At the DFT-PBEsol level, a tetragonal Cu7Ag3(110) slab in P4mm (5.8 Å film) (remark: doubtful) shows a density of states within about 0.2 eV of the Fermi energy of 0.301 states/eV per atom.
According to DFT-PBEsol, the (11-20) surface of InAlSb2 in R3m (6.7 Å film) (remark: doubtful: the gap is so narrow that the bands may be crossed or inverted) has a calculated minimum direct band gap of 0.278 eV.
According to HSEsol, a monoclinic Ta2Zr3C5(100) slab in C2/m (4.7 Å film) has a density of states within about 0.2 eV of the Fermi energy of 0.689 states/eV per atom.
At the DFT (r2SCAN) level, a neutral Ge-on-Ta antisite in Ta6AlGe in Pm-3 (32-atom cell) shows a mean outward displacement of first-shell atoms from the defect site of 0.042 Å and a max. displacement of host atoms of 0.133 Å.